First-principles data

an optimally tuned hybrid (PBE-based) gives BC2P in I-42d a calculated lowest direct band gap minus fundamental band gap from the optimally tuned hybrid of 0.00 eV, a tuned SR EXX fraction of 24.0 % and a Wannier function spread (tuning orbital) of 1.80 Å².
an optimally tuned hybrid (PBE-based, with a spin-orbit correction) predicts that Pb3O2Br2 in #62 has a calculated lowest direct band gap minus fundamental band gap from the optimally tuned hybrid of 0.06 eV.
an optimally tuned hybrid (PBE-based, with a spin-orbit correction) predicts that ordered InAs0.25P0.75 in #186 has a calculated lowest direct band gap minus fundamental band gap from the optimally tuned hybrid of 0.00 eV.
an optimally tuned hybrid (PBE-based, with a spin-orbit correction) gives LuCuZn2Te4 in R3m a calculated lowest direct band gap minus fundamental band gap from the optimally tuned hybrid of 0.93 eV.
an optimally tuned hybrid (PBE-based, with a spin-orbit correction) gives W2Si3O12 in #15 a calculated lowest direct band gap minus fundamental band gap from the optimally tuned hybrid of 0.00 eV.
an optimally tuned hybrid (PBE-based, with a spin-orbit correction) predicts that ZnSc2O4 in #227 has a calculated lowest direct band gap minus fundamental band gap from the optimally tuned hybrid of 0.00 eV.
an optimally tuned hybrid (PBE-based) predicts that Ca2Mg2(CN2)N2 in R-3m has a calculated lowest direct band gap minus fundamental band gap from the optimally tuned hybrid of 0.16 eV, a tuned SR EXX fraction of 22.7 % and a Wannier function spread (tuning orbital) of 1.81 Å².
an optimally tuned hybrid (PBE-based, with a spin-orbit correction) gives orpiment (arsenic trisulfide) a calculated lowest direct band gap minus fundamental band gap from the optimally tuned hybrid of 0.25 eV.
an optimally tuned hybrid (PBE-based, with a spin-orbit correction) gives LiNbO3-type ZnSnO3 in R3c a calculated lowest direct band gap minus fundamental band gap from the optimally tuned hybrid of 0.00 eV.
an optimally tuned hybrid (PBE-based, with a spin-orbit correction) gives cubic boron arsenide in #216 a calculated lowest direct band gap minus fundamental band gap from the optimally tuned hybrid of 2.19 eV.
an optimally tuned hybrid (PBE-based, with a spin-orbit correction) predicts that BeGeAs2 in #26 has a calculated lowest direct band gap minus fundamental band gap from the optimally tuned hybrid of 0.47 eV.
an optimally tuned hybrid (PBE-based, with a spin-orbit correction) gives yttrium phosphate (YPO4) in #14 a calculated lowest direct band gap minus fundamental band gap from the optimally tuned hybrid of 0.01 eV.